Computed values

At the r2SCAN+rVV10 level, scandium(III) sulfide (Sc2S3) (space group R-3c, #167) shows a formation energy of -2.18 eV/atom. In experiments on Sc2S3 (Fddd), the formation enthalpy is -1171.5 kJ/mol (298 K).